With DFT-r2SCAN, we obtain for the (11$\bar{2}$0) RbGaSbH surface (P3m1) (film thickness 10.9 Å) an EA of 2.46 eV.
With DFT-PBEsol, we obtain for the (010) BaScAuS$_3$ surface (P2$_1$/m) (film thickness 7.8 Å) a VBM depth below vacuum of 5.31 eV.
With HLE16, we obtain for Sr4RuGaO8 (Cmmm) (remark: not the ground state; doubtful) a calculated widest band gap in the vicinity of the Fermi level of 0.946 eV.
With HSE12s, we obtain for the (100) surface of Tl2PdHgCl6 (C2/m) (10.3 Å film) (remark: doubtful: it includes the strain energy of another functional's geometry) a surface formation energy of 0.07 J m⁻².